DFT results

W (100) (Pm-3n)/Au (111) (Fm-3m), coincidence cell 3 by r²SCAN+rVV10 → work of separation per unit area 3.94 J/m², shortest film–substrate distance 2.70 Å, contact potential -0.0610 eV
AuSn (10-11) (P6_3/mmc)/V2O5 (001) (P2_1/m) by r²SCAN+rVV10 (remark: this method failed a lab check: work of separation) → work of separation per unit area 0.807 J/m²
ZnTiO3 (0001) (R-3)/Bi2Te3 (0001) (R-3m) by r²SCAN+rVV10 → work of separation per unit area 0.412 J/m², shortest film–substrate distance 2.93 Å, interface dipole 0.655 eV
Ag2F (10-10) (P-3m1)/BeAl2O4 (100) (Pnma) by r²SCAN+rVV10 (remark: this method failed a lab check: work of separation) → work of separation per unit area 2.42 J/m²
P63/mmc La(0001) on Fm-3m Au(100), fit 4 by r²SCAN+rVV10 → work of separation per unit area 3.27 J/m², shortest film–substrate distance 2.93 Å, contact potential -1.78 eV
P-3m1 La2O3(0001) on Fdd2 Sr3As4(010) by r²SCAN+rVV10 → work of separation per unit area 0.726 J/m², shortest film–substrate distance 2.34 Å, interface dipole 0.00124 eV
MgPd (110) (Pm-3m)/Al (100) (Fm-3m), coincidence cell 4 by r²SCAN+rVV10 → work of separation per unit area 2.53 J/m², shortest film–substrate distance 2.44 Å, contact potential -0.155 eV
I41/amd Sn(101) on P41212 Ti5Si4(100) by r²SCAN+rVV10 → work of separation per unit area 2.28 J/m², shortest film–substrate distance 2.69 Å, contact potential 0.211 eV
Bi3Se4 (0001) (R-3m)/TaAs (103) (I4_1md) by r²SCAN+rVV10 → work of separation per unit area 0.704 J/m², shortest film–substrate distance 2.57 Å, contact potential -0.0513 eV
Y4C5 (110) (Pbam)/CaO2 (001) (I4/mmm) by r²SCAN+rVV10 (remark: this method failed a lab check: work of separation) → work of separation per unit area 3.93 J/m²
Fm-3m YB12(110) on Im-3m W(110), fit 2 by r²SCAN+rVV10 → work of separation per unit area 4.57 J/m², shortest film–substrate distance 2.15 Å, contact potential 0.485 eV
Fm-3m BaS(100) on P42/mnm ZnF2(110) by r²SCAN+rVV10 → work of separation per unit area 0.530 J/m², shortest film–substrate distance 2.94 Å, interface dipole -0.943 eV